Relaxed structures from a DFT study of cleavage through a sheet of interstitial H in the (100) plane of Ga2O3 (C2/m); β-gallia-type structure, axes b < c < a, β = 104°, 5.64 H per nm² or 1 per primitive cell of the plane, neutral cell, cut between atomic planes 1.83 Å apart, with O outermost on both sides

They can include metastable forms, forms that only their symmetry keeps from distorting, and reference structures, such as a clean host or a free molecule. Many lattices were held, and may come from another functional. Learned potentials proposed many of the starting structures, and made any amorphous part.

A slab (8 Ga, 1 H and 12 O atoms), relaxed in r2SCAN with the first 6 atoms held:
21
Lattice="3.045 0 0 0 5.8178 0 0 0 22.6" pbc="T T F"
Ga 3.044 5.721 10.206
O 1.522 4.51 10.277
O 1.522 1.307 10.381
O 3.044 0.123 12.21
O 3.044 2.738 12.314
Ga 1.522 1.527 12.385
O 1.522 1.64 6.254
O 1.522 4.16 6.28
Ga 3.044 2.898 6.495
Ga 1.522 5.815 7.154
O 3.044 0.009 8.24
O 3.044 2.863 8.403
Ga 1.522 2.902 9.397
Ga 3.044 4.362 13.162
O 1.522 4.314 14.268
O 1.522 1.574 14.425
H 1.522 2.56 14.418
Ga 3.044 1.262 15.977
Ga 1.522 4.25 16.274
O 3.044 3.131 16.488
O 1.522 0.287 16.669

A slab (8 Ga, 1 H and 12 O atoms), relaxed in r2SCAN with the first 6 atoms held:
21
Lattice="3.045 0 0 0 5.8178 0 0 0 22.6" pbc="T T F"
Ga 0.001 5.721 10.206
O 1.523 4.51 10.277
O 1.523 1.307 10.381
O 0.001 0.123 12.21
O 0.001 2.738 12.314
Ga 1.523 1.527 12.385
O 1.523 1.639 6.254
O 1.523 4.158 6.28
Ga 0.001 2.895 6.494
Ga 1.523 5.814 7.152
O 0.001 0.009 8.238
O 0.001 2.863 8.403
Ga 1.523 2.902 9.396
Ga 0.001 4.364 13.186
O 1.523 4.279 14.29
H 1.523 2.626 14.444
O 1.523 1.618 14.488
Ga 0.001 1.432 15.85
Ga 1.523 4.358 16.343
O 0.001 5.571 16.539
O 0.001 3.126 16.553

A slab (8 Ga, 1 H and 12 O atoms), relaxed in r2SCAN with the first 6 atoms held:
21
Lattice="3.045 0 0 0 5.8178 0 0 0 22.6" pbc="T T F"
Ga 0 5.721 10.206
O 1.523 4.51 10.277
O 1.523 1.307 10.381
O 0 0.123 12.21
O 0 2.738 12.314
Ga 1.523 1.527 12.385
O 1.525 1.638 6.256
O 1.525 4.158 6.281
Ga 0.003 2.896 6.508
Ga 1.526 5.813 7.16
O 0.003 0.008 8.235
O 0.002 2.862 8.409
Ga 1.524 2.901 9.412
Ga 3.042 4.355 13.199
O 1.523 1.372 14.32
O 1.519 4.379 14.285
Ga 0 1.494 15.334
Ga 1.517 4.188 16.231
O 3.041 3.016 16.361
O 0.006 5.748 16.454
H 0.005 0.151 17.405

A periodic cell of the crystal with a sheet of the guest (8 Ga, 1 H and 12 O atoms), relaxed in r2SCAN with its height free:
21
Lattice="3.045 0 0 0 5.8178 0 0 2.8926 12.3926" pbc="T T T"
O 1.576 1.554 0.851
Ga 0.054 2.955 0.949
O 1.576 4.14 1.104
Ga 1.576 5.788 1.893
O 0.054 5.989 3.004
H 0.054 1.615 3.064
O 0.054 2.663 3.12
Ga 1.576 2.901 4.349
O 1.576 4.574 5.037
Ga 0.054 5.749 5.137
O 1.576 1.291 5.306
O 0.054 5.91 7.159
O 0.054 2.729 7.28
Ga 1.576 7.327 7.356
Ga 0.054 4.336 8.194
O 1.576 4.373 9.242
O 1.576 7.186 9.296
Ga 0.054 7.226 10.336
Ga 1.576 4.212 11.184
O 0.054 3.007 11.263
O 0.054 5.651 11.376

A periodic cell of the crystal with a sheet of the guest (8 Ga, 1 H and 12 O atoms), relaxed in r2SCAN with its height free:
21
Lattice="3.045 0 0 0 5.8178 0 0 2.8926 12.4098" pbc="T T T"
O 1.585 1.658 0.887
Ga 0.063 3.054 0.943
O 1.585 4.275 1.007
Ga 1.585 5.905 1.916
O 0.063 5.814 3.023
O 0.063 3.126 3.087
H 0.063 4.141 3.076
Ga 1.585 2.857 4.371
O 1.585 4.537 5.136
Ga 0.063 5.732 5.182
O 1.585 1.262 5.344
O 0.063 5.929 7.211
O 0.063 2.734 7.325
Ga 1.585 7.334 7.409
Ga 0.063 4.347 8.223
O 1.585 4.403 9.27
O 1.585 7.226 9.352
Ga 0.063 7.285 10.385
Ga 1.585 4.273 11.207
O 0.063 3.075 11.297
O 0.063 5.695 11.397

A periodic cell of the crystal with a sheet of the guest (8 Ga, 1 H and 12 O atoms, net moment 1 μB), relaxed in r2SCAN with its height free:
21
Lattice="3.045 0 0 0 5.8178 0 0 2.8926 12.0438" pbc="T T T"
O 1.522 1.566 0.934
Ga 0 2.904 1.106
O 1.522 4.185 1.084
Ga 1.522 5.823 1.963
O 0 2.861 3.045
O 0 5.867 2.974
Ga 1.522 2.916 4.097
Ga 0 5.751 4.928
O 1.522 4.536 4.954
O 1.522 1.331 5.08
O 0 5.966 6.905
O 0 2.774 7.007
Ga 1.522 7.378 7.111
Ga 0 4.381 7.903
O 1.522 4.438 8.933
O 1.522 7.225 9.024
Ga 0 7.276 10.12
O 0 3.134 10.929
Ga 1.522 4.298 10.873
O 0 5.649 11.132
H 1.522 7.375 11.564

A periodic cell of the crystal with a sheet of the guest (8 Ga, 1 H and 12 O atoms), relaxed in r2SCAN with its height free:
21
Lattice="3.045 0 0 0 5.8178 0 0 2.8926 12.3313" pbc="T T T"
H 1.577 4.702 0.172
O 1.585 1.583 0.993
O 1.581 4.322 1.075
Ga 0.061 2.841 1.155
Ga 1.582 5.933 2.186
O 0.056 2.917 3.109
O 0.061 5.879 3.188
Ga 1.578 2.917 4.226
O 1.583 4.517 5.143
Ga 0.062 5.726 5.153
O 1.585 1.344 5.274
O 0.065 5.956 7.133
O 0.069 2.768 7.271
Ga 1.591 7.387 7.294
Ga 0.071 4.381 8.155
O 1.593 4.404 9.22
O 1.59 7.198 9.246
Ga 0.068 7.221 10.281
Ga 1.595 4.254 11.152
O 0.072 3.001 11.275
O 0.065 5.671 11.43
